First-principles data

The H_i defect in AgMoO6P in P21/c, monoclinic (in the growth that favours it most) was studied in r²SCAN with HSE06 band edges (remark: further charges may be stable), where its formation energy E_f of the defect with charge +1 for a Fermi level at the top of the valence band equals -1.56 eV and its formation energy E_f of the defect with charge 0 for a Fermi level at the top of the valence band equals 0.44 eV.

Within r²SCAN with HSE06 band edges, interstitial O in Ti3Sn7O20 in Cmmm (in the growth that favours it most) (remark: further charges may be stable) is found to have a formation energy E_f of the defect with charge 0 for a Fermi level at the top of the valence band of 3.42 eV, a formation energy E_f of the defect with charge -1 for a Fermi level at the top of the valence band of 6.42 eV and a formation energy E_f of the defect with charge -2 for a Fermi level at the top of the valence band of 8.50 eV.

Within r²SCAN with HSE06 band edges, the C_As defect in ZrCuSiAs-type ZnLaAsO (in the growth that favours it most) (remark: further charges may be stable) is found to have a formation energy E_f of the defect with charge 0 for a Fermi level at the top of the valence band of 2.87 eV and a formation energy E_f of the defect with charge -1 for a Fermi level at the top of the valence band of 3.16 eV.

As on Te's site in Bi3SbTe6 in R-3m (site 6c at 0 0 0.21, in the growth that favours it most) was studied in r²SCAN+rVV10 with HSE06 band edges, where its formation energy E_f of the defect with charge +1 for a Fermi level at the top of the valence band equals 1.46 eV, its formation energy E_f of the defect with charge 0 for a Fermi level at the top of the valence band equals 0.73 eV and its formation energy E_f of the defect with charge -1 for a Fermi level at the top of the valence band equals 0.74 eV.

Within r²SCAN with HSE06 band edges, the H_i defect in half-Heusler PtTmSb (in the growth that favours it most) is found to have a formation energy E_f of the defect with charge +1 for a Fermi level at the top of the valence band of 1.72 eV and a formation energy E_f of the defect with charge -1 for a Fermi level at the top of the valence band of 1.99 eV.

The H_i defect in ordered MgTe0.5Se0.5 in I-42d, tetragonal (in the growth that favours it most) was studied in r²SCAN+rVV10 with HSE06 band edges, where its formation energy E_f of the defect with charge +1 for a Fermi level at the top of the valence band equals 0.59 eV and its formation energy E_f of the defect with charge -1 for a Fermi level at the top of the valence band equals 3.60 eV.

Within r²SCAN+rVV10 with HSE06 band edges, La on Sr's site in Rb2SrThS4 in P2/m (in the growth that favours it most) (remark: further charges may be stable) is found to have a formation energy E_f of the defect with charge +1 for a Fermi level at the top of the valence band of -2.79 eV and a formation energy E_f of the defect with charge 0 for a Fermi level at the top of the valence band of 0.09 eV.

Within r²SCAN with HSE06 band edges, the V_Sn defect in copper magnesium tin sulfide in I-42m, tetragonal (in the growth that favours it most) is found to have a formation energy E_f of the defect with charge +2 for a Fermi level at the top of the valence band of 3.04 eV, a formation energy E_f of the defect with charge 0 for a Fermi level at the top of the valence band of 4.19 eV, a formation energy E_f of the defect with charge -1 for a Fermi level at the top of the valence band of 4.32 eV, a formation energy E_f of the defect with charge -2 for a Fermi level at the top of the valence band of 5.67 eV and a formation energy E_f of the defect with charge -3 for a Fermi level at the top of the valence band of 7.54 eV.

Within r²SCAN+rVV10 with HSE06 band edges, substitutional vanadium on the W site in 2H-tungsten(IV) telluride in P63/mmc, hexagonal (in the growth that favours it most) is found to have a formation energy E_f of the defect with charge +1 for a Fermi level at the top of the valence band of 0.90 eV, a formation energy E_f of the defect with charge 0 for a Fermi level at the top of the valence band of 0.78 eV and a formation energy E_f of the defect with charge -1 for a Fermi level at the top of the valence band of 1.11 eV.

Within r²SCAN with HSE06 band edges, F on S's site in La3AgSiS7 in P63 (site 6c at 0.12 0.59 0.77, in the growth that favours it most) is found to have a formation energy E_f of the defect with charge +1 for a Fermi level at the top of the valence band of -0.59 eV and a formation energy E_f of the defect with charge -1 for a Fermi level at the top of the valence band of 4.18 eV.

The Li_Cd defect in ordered Cd0.5Zn0.5GeP2 in I-4, tetragonal (in the growth that favours it most) was studied in r²SCAN with HSE06 band edges, where its formation energy E_f of the defect with charge +1 for a Fermi level at the top of the valence band equals 1.70 eV, its formation energy E_f of the defect with charge 0 for a Fermi level at the top of the valence band equals 1.17 eV and its formation energy E_f of the defect with charge -1 for a Fermi level at the top of the valence band equals 1.20 eV.

Within r²SCAN+rVV10 with HSE06 band edges, the Se_Sb defect in ordered Sb2Se0.75S2.25 in P-1, triclinic (site 2i at 0.36 0.17 0.47, in the growth that favours it most) is found to have a formation energy E_f of the defect with charge +1 for a Fermi level at the top of the valence band of 0.24 eV and a formation energy E_f of the defect with charge -1 for a Fermi level at the top of the valence band of 1.31 eV.

Within r²SCAN+rVV10 with HSE06 band edges, the Al_In defect in ordered In0.5Al0.5Sb in R3m, rhombohedral (in the growth that favours it most) is found to have a formation energy E_f of the defect with charge 0 for a Fermi level at the top of the valence band of -0.04 eV.

The V_Zr defect in Sn2Zr3Se8 in C2/m, monoclinic (site 2a at 0 0 0, in the growth that favours it most) was studied in r²SCAN+rVV10 with HSE06 band edges (remark: further charges may be stable), where its formation energy E_f of the defect with charge +4 for a Fermi level at the top of the valence band equals 2.48 eV, its formation energy E_f of the defect with charge +2 for a Fermi level at the top of the valence band equals 2.20 eV, its formation energy E_f of the defect with charge +1 for a Fermi level at the top of the valence band equals 2.15 eV, its formation energy E_f of the defect with charge 0 for a Fermi level at the top of the valence band equals 2.17 eV, its formation energy E_f of the defect with charge -2 for a Fermi level at the top of the valence band equals 2.31 eV and its formation energy E_f of the defect with charge -4 for a Fermi level at the top of the valence band equals 2.46 eV.

Within r²SCAN with HSE06 band edges, the Mg_Al defect in Al4Sc2Sr6O15 in C2, monoclinic (site 4c at 0.19 0.04 0.76, in the growth that favours it most) (remark: further charges may be stable) is found to have a formation energy E_f of the defect with charge +1 for a Fermi level at the top of the valence band of 1.09 eV, a formation energy E_f of the defect with charge 0 for a Fermi level at the top of the valence band of 1.46 eV and a formation energy E_f of the defect with charge -1 for a Fermi level at the top of the valence band of 2.85 eV.

Within r²SCAN with HSE06 band edges, the K_Ba defect in barium aluminum niobate in Fm-3m, cubic (in the growth that favours it most) is found to have a formation energy E_f of the defect with charge +1 for a Fermi level at the top of the valence band of 1.98 eV and a formation energy E_f of the defect with charge 0 for a Fermi level at the top of the valence band of 2.04 eV.

Within r²SCAN with HSE06 band edges, the Zr_Lu defect in X2-lutetium orthosilicate in C2/c, monoclinic (site 8f at 0.14 0.12 0.84, in the growth that favours it most) is found to have a formation energy E_f of the defect with charge +1 for a Fermi level at the top of the valence band of -3.88 eV, a formation energy E_f of the defect with charge 0 for a Fermi level at the top of the valence band of 1.41 eV and a formation energy E_f of the defect with charge -1 for a Fermi level at the top of the valence band of 7.52 eV.

Within r²SCAN with HSE06 band edges, the Pm_Bi defect in orthorhombic bismuth orthovanadate (in the growth that favours it most) is found to have a formation energy E_f of the defect with charge 0 for a Fermi level at the top of the valence band of 0.25 eV.

The V_O defect in BiScB2O6 in R-3, rhombohedral (in the growth that favours it most) was studied in r²SCAN with HSE06 band edges (remark: further charges may be stable), where its formation energy E_f of the defect with charge +2 for a Fermi level at the top of the valence band equals -2.73 eV, its formation energy E_f of the defect with charge +1 for a Fermi level at the top of the valence band equals 0.77 eV and its formation energy E_f of the defect with charge 0 for a Fermi level at the top of the valence band equals 3.72 eV.

K on Ba's site in perovskite BaZrS3 in Pnma (in the growth that favours it most) was studied in r²SCAN+rVV10 with HSE06 band edges (remark: further charges may be stable), where its formation energy E_f of the defect with charge +1 for a Fermi level at the top of the valence band equals 0.69 eV and its formation energy E_f of the defect with charge -1 for a Fermi level at the top of the valence band equals 1.48 eV.

The Zn_Se defect in ordered Mg0.5Zn0.5Se in R3m, rhombohedral (site 3a at 0 0 0.13, in the growth that favours it most) was studied in r²SCAN+rVV10 with HSE06 band edges, where its formation energy E_f of the defect with charge +2 for a Fermi level at the top of the valence band equals -0.14 eV, its formation energy E_f of the defect with charge +1 for a Fermi level at the top of the valence band equals 1.19 eV, its formation energy E_f of the defect with charge 0 for a Fermi level at the top of the valence band equals 2.94 eV, its formation energy E_f of the defect with charge -1 for a Fermi level at the top of the valence band equals 5.36 eV and its formation energy E_f of the defect with charge -2 for a Fermi level at the top of the valence band equals 8.34 eV.

C on Al's site in ScAl3C3 in P63/mmc (site 2c at 1/3 2/3 0.25, in the growth that favours it most) was studied in r²SCAN with HSE06 band edges (remark: further charges may be stable), where its formation energy E_f of the defect with charge +1 for a Fermi level at the top of the valence band equals 3.08 eV and its formation energy E_f of the defect with charge 0 for a Fermi level at the top of the valence band equals 3.83 eV.

Bi vacancy in Rb3Ac2BiS6 in C2/m (in the growth that favours it most) was studied in r²SCAN+rVV10 with HSE06 band edges, where its formation energy E_f of the defect with charge +3 for a Fermi level at the top of the valence band equals 1.34 eV, its formation energy E_f of the defect with charge +2 for a Fermi level at the top of the valence band equals 2.04 eV, its formation energy E_f of the defect with charge +1 for a Fermi level at the top of the valence band equals 2.45 eV, its formation energy E_f of the defect with charge 0 for a Fermi level at the top of the valence band equals 3.89 eV, its formation energy E_f of the defect with charge -1 for a Fermi level at the top of the valence band equals 4.83 eV and its formation energy E_f of the defect with charge -2 for a Fermi level at the top of the valence band equals 5.71 eV.

The V_Y defect in ScY3O6 in Cmc21, orthorhombic (site 8b at 0.2 0.39 0.05, in the growth that favours it most) was studied in r²SCAN with HSE06 band edges, where its formation energy E_f of the defect with charge -3 for a Fermi level at the top of the valence band equals 10.11 eV.